Calculated properties

Task: estimate the MACE-MPA-0 (machine-learned potential) result for BaSrCdB2O6 (space group Cm, no. 8).
Answer: compression modulus 78 GPa

Task: estimate the MS0 result for Mg3La3Zn2Al (space group P-62m).
Answer: ΔHf -0.29 eV atom⁻¹

Q: What does hybrid DFT (HSE06) give for Ba4Ge3O10 (space group I4/mmm, no. 139) (-1.5% uniaxial strain along [110])?
A: The V/N is 12.9 Å³ per atom.

Q: What does DFT-PBEsol give for cesium zirconium bromide (space group P-3m1, no. 164)?
A: The V/N is 34.6 Å³ per atom.

Q: What does HISS+SOC give for LiRuPdIn (space group F-43m)?
A: The lowest Γ-point phonon frequency excluding acoustic modes (imaginary reported as negative) is 166.4 1/cm.

Q: What does r²SCAN+D3(BJ) give for cadmium bromide (space group P3m1, no. 156)?
A: The V/N is 29.0 Å³ per atom.

Q: What does DFT (r2SCAN) give for Li2ClI (space group I-42d, no. 122)?
A: The cell length a is 5.941 angstrom, the c lattice constant is 11.86 angstrom, the density ρ is 2.796 g cm⁻³, the average distance from each atom to its closest neighbor is 2.492 angstrom, the distance from lithium to the closest atom in its first coordination shell is 2.399 angstrom and the longest center-to-vertex distance in the Li coordination polyhedron is 2.399 angstrom.

Q: What does hybrid DFT (HSE06) give for Rh3PdGa2 (space group P-3m1, no. 164)?
A: The ΔHf is -0.64 eV atom⁻¹.

Task: estimate the SG4 result for PbAl2S4 (space group I422, no. 97).
Answer: elastic stiffness constant C13 23.56 GPa, elastic stiffness constant C33 129.6 GPa, elastic stiffness constant C44 26.84 GPa, isotropic Poisson ratio (VRH) 0.259, longitudinal sound velocity vl (polycrystalline) 4.325 km s⁻¹ and aggregate shear-wave velocity VS 2.466 km s⁻¹

Q: What does DFT (LDA) give for TlCdAsCl6 (space group P312, no. 149)?
A: The ΔHf is -1.01 eV atom⁻¹.

Q: What does PET-OMAD-S (machine-learned potential) give for Pb3CdS2Se2 (space group R3m, no. 160) (-4.5% uniaxial strain along [11-20], other dimensions held)?
A: The lowest Γ-point phonon frequency excluding acoustic modes (imaginary reported as negative) is 41.47 1/cm.

Task: estimate the TASK result for VTi2S3Se3 (space group P3m1).
Answer: average DOS within approximately ±0.2 eV of the Fermi level 0.270 states/eV per atom, spin polarization around the Fermi energy 55.14 % and maximum site-projected spin moment 1.639 μ_B

Q: What does DFT-PBEsol give for ZrAlSe (space group P4/nmm, no. 129)?
A: The lowest Γ-point phonon frequency excluding acoustic modes (imaginary reported as negative) is 95.34 1/cm.

Q: What does hybrid DFT (HSE06) give for Sr4Zn3HgAs4 (space group P1)?
A: The CBM effective mass is 0.36 m_e.

Q: What does PBE0 give for LiNaGa2S4 (space group I-4, no. 82)?
A: The computed bandgap energy is 4.72 eV.

Q: What does MACE-MPA-0 (machine-learned potential) give for YIr2Ga2 (space group I4/mmm, no. 139)?
A: The V/N is 18.1 Å³ per atom.

Q: What does SCAN+rVV10 give for Cs2RbTlCl4 (space group I4/mmm) (-2% uniaxial strain along [001])?
A: The V/N is 37.1 Å³ per atom.

Q: What does PET-MAD-S 1.6 (machine-learned potential) give for Cd2Ge2AsP3 (space group C2, no. 5)?
A: The ΔHf is -0.16 eV atom⁻¹.

Task: estimate the SevenNet-l3i5 (machine-learned potential) result for PbCd3Se2S2 (space group C2, no. 5) (+1.5% shear strain between [001] and [010]).
Answer: strain-induced change in total energy 0.184 meV atom⁻¹ and shear stress 0.130 GPa

Task: estimate the hybrid DFT (HSE06) result for Cs2TeF4Br2 (space group I4/mmm).
Answer: elastic stiffness constant C44 2.19 GPa, maximum zone-centre vibrational frequency of the computational cell 484.9 1/cm, isotropic Poisson ratio (VRH) 0.364, longitudinal sound velocity vl (polycrystalline) 2.096 km s⁻¹, aggregate shear-wave velocity VS 0.970 km s⁻¹ and Debye temperature (elastic) 101.8 K

Q: What does SevenNet-0 (machine-learned potential) give for SrBe2PAs (space group I4mm, no. 107)?
A: The G_Hill is 24.32 GPa, the E_VRH is 65.05 GPa, the elastic stiffness constant C11 is 130.8 GPa, the elastic stiffness constant C12 is 43.25 GPa, the elastic stiffness constant C13 is 49.26 GPa and the elastic stiffness constant C33 is 75.09 GPa.

Task: estimate the PET-MAD-S 1.6 (machine-learned potential) result for YSc3Al4Ge4 (space group Cm, no. 8).
Answer: ΔHf -0.65 eV atom⁻¹

Task: estimate the MACE-MPA-0 (machine-learned potential) result for KRb3Sr4Bi4 (space group I4mm, no. 107).
Answer: V/N 46.3 Å³ per atom

Task: estimate the DFT-PBEsol result for SnSi4Ge2C (space group Cm, no. 8).
Answer: compression modulus 90 GPa